Computed values

| formula | symmetry | case | method | remark | result |
|---|---|---|---|---|---|
| HgMgSeTe | Pmn21 | - | LMBJ | - | harmonic mean of the directional hole effective masses 0.492 m_0 |
| carbon dioxide | P42/mnm | at p = 1 GPa | DFT (r2SCAN) | - | electron effective mass m* 0.69 m_0 |
| δ-WN | P-6m2 | +1.5% uniaxial strain along [0001] | TPSS | - | electronic DOS in a window of about ±0.2 eV centered on the Fermi energy 0.526 states/eV per atom; mean Fermi velocity ⟨vF⟩ 7.063 10⁵ m/s |
| Ga4TeSe3 | R3m | - | r2SCAN+D3(BJ) | - | volume 26.0 Å³ per atom |
| ZrFe4Al8 | I4/mmm | at p = 5 GPa | DFT-PBEsol | - | computed band gap 0.00 eV |
| SnSi3O8 | C2 | ε_biax = +3% in the (001) plane | DFT-PBEsol | doubtful | b-axis lattice constant 7.396 Å; cell length c 7.243 Å; minimum first-shell coordination distance d_min of O 1.616 Å; lattice strain perpendicular to the (001) planes 0.062 % |
| BaTa4C6 | P4/mmm | - | WC | - | volume 14.9 Å³ per atom |
| Al6As3Sb2Bi | C2/m | - | DFT (r2SCAN) | - | average nearest-neighbor distance at the 6-coordinate Al site 2.775 Å |
| Zr2N2Te | P63/mmc | - | PET-OMAD-S (machine-learned potential) | - | min. optical phonon freq. at Γ (imag. as negative) 68.63 cm⁻¹ |
| Ti2ZrSiGe5 | C2 | - | PET-OMAD-S (machine-learned potential) | - | ΔHf -0.54 eV per atom |
| niobium oxytribromide | Aem2 | - | MS1 | doubtful | harmonic mean of the directional hole effective masses 1.874 m_0 |
| MnFe4Co2Pd | P4/mmm | - | MACE-MPA-0 (machine-learned potential) | - | GH 64.77 GPa; Hill Young's modulus EH 171.9 GPa; ω_max(Γ) of the simulation cell 293.3 cm⁻¹; configurational energy (I4/mmm ordering taken as zero) -10.45 meV/atom; Poisson's ratio (Hill) 0.328 |
| BaCo2Sn2 | I4/mmm | - | DFT-PBEsol | - | electronic DOS in a window of about ±0.2 eV centered on the Fermi energy 0.679 states/eV per atom; spin polarization around the Fermi energy 17.49 %; maximum site-projected spin moment 0.481 μ_B |
| Au5CoNi2 | I4/mmm | - | MS2 | - | electronic DOS in a window of about ±0.2 eV centered on the Fermi energy 0.434 states/eV per atom; spin polarization around the Fermi energy -25.80 %; maximum site-projected spin moment 2.075 μ_B |
| AlSiSb | P3m1 | ε_biax = +3% in the (11-20) plane | DFT (r2SCAN) | - | lattice strain perpendicular to the (11-20) planes -1.454 % |
| PdAl2F5 | P4/mmm | - | SevenNet-l3i5 (machine-learned potential) | - | volume 16.6 Å³ per atom |
| TiFeSi2 | Fm-3m | at the lattice parameters of MnFeSi2 | PBEsol+SOC | - | electronic DOS in a window of about ±0.2 eV centered on the Fermi energy 0.852 states/eV per atom; maximum site-projected spin moment 1.003 μ_B; maximum magnitude of the site-projected orbital moment 0.009 μ_B |
| Zr5Mn3 | P4/mmm | - | DFT (r2SCAN) | doubtful: it includes the strain energy of another functional's geometry | ΔHf 0.13 eV per atom |
| GaNbCN | P-6m2 | - | PET-MAD-S 1.6 (machine-learned potential) | without LO-TO splitting | highest optical phonon frequency at Γ 717 cm⁻¹ |
| Cs2Tl3I2Br3 | C2/m | - | hybrid DFT (HSE06) | - | cell parameter a 18.08 Å; b-axis lattice constant 4.958 Å; cell length c 12.82 Å; mass density 4.898 g/cm^3; average distance from each atom to its closest neighbor 3.415 Å; conventional unit-cell parameter β 125.9 degrees |
| NbPdSi | Pnma | uniaxial strain ε = -1% along [100] | DFT (r2SCAN) | - | electronic DOS in a window of about ±0.4 eV centered on the Fermi energy 0.534 states/eV per atom; E_strain 0.917 meV/atom; stress along the uniaxial loading direction (positive for tension) -1.972 GPa |
| KRbCd2Ir2Cl12 | C2 | uniaxial strain ε = +2% along [100] | r2SCANh | - | computed band gap 3.47 eV |
| Ta2Ni5Pd5 | Pmmm | - | MS-PBEl | - | electronic DOS in a window of about ±0.4 eV centered on the Fermi energy 0.810 states/eV per atom |
| Pt3CuSn6 | R-3m | - | PET-OMat-S (machine-learned potential) | - | min. optical phonon freq. at Γ (imag. as negative) 34.89 cm⁻¹ |